Computed values

Q: What does r2SCAN give for Rh3 Ti5 [P4/mmm, No. 123]?
A: The spectral reflectance R(λ) at 450 nm is 50 %, the spectral reflectance R(λ) at 550 nm is 59 %, the spectral reflectance R(λ) at 633 nm is 58 % and the spectral reflectance R(λ) at 650 nm is 58 %.

Q: What does r2SCAN shifted to the HSE06 gap give for Ba6Nb2O11 [P1]?
A: The photon energy hν at the 1 per micron onset of direct absorption is 5.09 eV, the calculated onset–gap separation (E$_{onset}$ − E$_{gap}$) is 0.19 eV, the photon energy hν at the 10 per micron onset of direct absorption is 5.33 eV, the direct contribution to the absorption coefficient at 589 nm is 0.00 per μm and the ideal solar conversion efficiency of a 0.5 micron thick PV cell without phonon-assisted absorption is 0.0 %.

Task: estimate the r2SCAN result for Mo1 Ta2 V3 [R$\bar{3}$m, No. 166].
Answer: average net Bader charge per Ta atom 0.44 e, average net Bader charge per V atom 0.17 e and average net Bader charge per Mo atom -1.38 e

Q: What does r2SCAN give for Ca1 F8 Pd2 [C2/m, No. 12]?
A: The Pd–F nearest-neighbor distance is 1.92 Å and the Ca–F nearest-neighbor distance is 2.23 Å.

Q: What does r2SCAN+rVV10 shifted to the HSE06 gap give for C$_{8}$H$_{14}$ClN$_{3}$O$_{4}$ [P$\bar{1}$, No. 2]?
A: The refractive index in the long-wavelength limit is 1.64, the high-frequency relative permittivity is 2.70, the refractive index n (λ = 589 nm) is 1.67, the optical anisotropy Δn in the long-wavelength limit is 0.194, the birefringence Δn at 589 nm is 0.213 and the V-number is 41.

Task: estimate the r2SCAN result for F7 Sb1 Zn1 [Imma, No. 74].
Answer: average net Bader charge per Zn atom 1.56 e, average net Bader charge per Sb atom 3.40 e and average net Bader charge per F atom -0.71 e

Q: What does r2SCAN give for Ba1 Br2 C1 Eu1 N2 [Cm, No. 8]?
A: The C–N nearest-neighbor distance is 1.23 Å, the Eu–N nearest-neighbor distance is 2.62 Å, the Ba–N nearest-neighbor distance is 2.76 Å and the Eu–Br nearest-neighbor distance is 3.16 Å.

Q: What does r2SCAN+rVV10 give for K1 Sb1 Tl2 [Cmcm, No. 63]?
A: The ΔE$_{f}$ is -0.26 eV/atom.

Task: estimate the r2SCAN+rVV10 result for HgAsP [P3m1].
Answer: CBM effective mass 0.17 m_e

Q: What does r2SCAN+U give for Mn1 O24 P6 Zr4 [R$\bar{3}$, No. 148]?
A: The electron occupation of the 3d subshell per manganese atom is 5.1, the Mn 3d-band center vs. VBM (occupied states) is -2.01 eV, the electron occupation of the 4d subshell per zirconium atom is 1.7, the Zr 4d-band center vs. VBM (occupied states) is -3.95 eV, the electron occupation of the 3p subshell per phosphorus atom is 1.0 and the P 3p-band center vs. VBM (occupied states) is -5.09 eV.

Task: estimate the r2SCAN+U result for F5 Mn4 O3 [Imm2, No. 44].
Answer: Mn–O nearest-neighbor distance 1.88 Å and Mn–F nearest-neighbor distance 2.03 Å

Task: estimate the r2SCAN result for In2 Mn1 Ni9 [P4/mmm, No. 123].
Answer: average net Bader charge per Mn atom 0.68 e, average net Bader charge per Ni atom -0.19 e and average net Bader charge per In atom 0.53 e

Q: What does r2SCAN give for Cu1 In1 S1 Se2 Zr1 [Cmcm, No. 63]?
A: The average net Bader charge per Cu atom is 0.38 e, the average net Bader charge per In atom is 0.75 e, the average net Bader charge per Zr atom is 2.03 e, the average net Bader charge per Se atom is -1.01 e and the average net Bader charge per S atom is -1.13 e.

Task: estimate the r2SCAN result for ScHfZnAl [P4mm].
Answer: Sc–Zn nearest-neighbor distance 2.84 Å, Hf–Zn nearest-neighbor distance 2.85 Å and Hf–Al nearest-neighbor distance 2.90 Å

Q: What does r2SCAN give for La1 Ni2 Y1 [Pmc2$_{1}$, No. 26]?
A: The shear modulus μ is 18.6 GPa, the Young modulus is 51.2 GPa, the lateral contraction ratio ν is 0.38, the crystal density is 6.75 g/cm^3, the hydrostatic bulk modulus is 69.0 GPa and the universal elastic anisotropy index is 0.61.

Q: What does r2SCAN give for Ca1 Mg3 Zn3 [P2$_{1}$/m, No. 11]?
A: The ε$_{2}$^inter(0.5 eV) is 101, the ε$_{2}$^inter(0.75 eV) is 78, the ε$_{2}$^inter(1 eV) is 46, the ε$_{2}$^inter(1.25 eV) is 32, the ε$_{2}$^inter(1.5 eV) is 24 and the ε$_{2}$^inter(2 eV) is 20.

Task: estimate the r2SCAN+rVV10 result for C$_{8}$H$_{9}$NOS [P$\bar{1}$, No. 2].
Answer: elastic constant C$_{11}$ 17.4 GPa, elastic constant C$_{12}$ 8.2 GPa, elastic constant C$_{13}$ 6.7 GPa, elastic constant C$_{22}$ 17.8 GPa, elastic constant C$_{23}$ 11.4 GPa and elastic constant C$_{33}$ 24.6 GPa

Task: estimate the r2SCAN result for Cu5 Te6 [C2/m, No. 12].
Answer: electron occupation of the 3d subshell per copper atom 9.7, DOS-weighted average of E − E$_{F}$ over occupied Cu 3d states -3.12 eV, electron occupation of the 5s subshell per tellurium atom 1.9, DOS-weighted average of E − E$_{F}$ over occupied Te 5s states -11.52 eV, electron occupation of the 5p subshell per tellurium atom 4.4 and DOS-weighted average of E − E$_{F}$ over occupied Te 5p states -3.19 eV

Q: What does r2SCAN give for Cu1 Mg1 Ni1 [Imma, No. 74]?
A: The worst-axis resistivity scaling figure of merit ρ$_{0}$ × λ is 10.8 ×10⁻¹⁶ Ω m².

Task: estimate the r2SCAN+U shifted to the HSE06 gap result for Mo1 O7 Sc3 [C222$_{1}$, No. 20].
Answer: n$_{a}$(589 nm) 2.42, refractive index n along [010] at λ = 589 nm 2.38 and refractive index along the c axis at 589 nm 2.23

Task: estimate the r2SCAN result for Ga4 Ir1 Rh1 Y2 [Amm2, No. 38].
Answer: DOS at the Fermi level 0.63 per eV per atom

Q: What does r2SCAN+rVV10 give for TlPbYCl6 [P-31c]?
A: The hole effective mass m$_{h}$* in the (001) plane is 1.1 m_e and the c-axis hole mass m$_{h}$,c is 2.2 m_e.

Q: What does HSE06 give for C$_{10}$H$_{10}$N$_{4}$O [Cc, No. 9]?
A: The calculated band-gap energy is 3.29 eV.

Task: estimate the r2SCAN result for S8 V4 Zn1 [F$\bar{4}$3m, No. 216].
Answer: average Bader volume of Zn 12.9 Å^3, average Bader volume of V 9.1 Å^3 and average Bader volume of S 22.9 Å^3